Simulation summary

CrNa2F4 (space group P2_1/c)
functional: r2SCAN+U
formation energy: -2.87 eV/atom

CuHfSi (space group I4/mmm)
functional: r²SCAN
formation energy: -0.64 eV/atom

BeB2O4 (space group R-3)
functional: B3LYP
formation energy: -2.74 eV/atom

BiPtBa (space group P-6m2)
functional: r2SCAN+rVV10
formation energy: -0.86 eV/atom

Bi3SbS6 (space group C2/m)
functional: r2SCAN+D4
formation energy: -0.35 eV/atom

Zr6O5 (space group Imm2)
functional: r²SCAN
formation energy: -2.65 eV/atom

ordered Ta0.5Nb0.5N (space group P6_3mc)
functional: r²SCAN
formation energy: -1.33 eV/atom

Zr8Re (space group R-3)
functional: r²SCAN
formation energy: -0.07 eV/atom

MgSb2Te4 (space group R-3m)
functional: r2SCAN+D4
formation energy: -0.37 eV/atom

Hf2Pb3O9F2 (space group C2/c)
functional: r2SCAN+rVV10
formation energy: -2.26 eV/atom

Nd2MgTiO6 (space group P21/c)
functional: r2SCAN+rVV10
formation energy: -3.59 eV/atom

Ti3Nb2Al (space group Cmmm)
functional: r²SCAN
formation energy: -0.14 eV/atom

WMgSiN4 (space group R3), nonmagnetic calculation
functional: r²SCAN
formation energy: -0.93 eV/atom

Bi2O3 (bismuth trioxide) (space group Pa-3)
functional: r²SCAN
formation energy: -1.25 eV/atom
experimental value: Bi2O3 (monoclinic, P21/c): formation enthalpy = -574 kJ/mol, or -1.19 eV/atom (298 K)

Al4Rh2O9 (space group P-3c1)
functional: HSE06
formation energy: -2.36 eV/atom

Li4CrV3O8 (space group R-3m)
functional: r2SCAN+U
formation energy: -2.46 eV/atom